Simulation summary

DFT-HSE06 predicts that a Si dangling bond (back-bonded to two Ge and one O) near the HfO2/SiO2/Si0.75Ge0.25(001) interface with Si0.75Ge0.25 strained to Si (0.4 Å into the Si0.75Ge0.25 from interface 4, the lower (001) face of Si0.75Ge0.25 against SiO2, total charge 0, reaction: Si-F + H2O → Si-OH + HF) (remark: one path at one site in one model; not checked against measurements) has an energy of the transition state with respect to a lone neutral passivated site and a free H2O molecule of 1.18 eV and a final-state energy E_FS measured from the neutral passivated site and gas-phase H2O at infinite separation of 0.76 eV.